Calculated properties

1. BaNi (#194), lattice fixed to that of BaPt: DFT (r2SCAN) (remark: without LO-TO splitting) top optical phonon 112 cm-1
2. 2H-MoTe2 (#194), uniaxial strain ∥ [1-100]: +1.5%: HSE12s calculated band gap 0.98 eV; vs lab value: unstrained MoTe2 (2H, P63/mmc): band gap 1.0 eV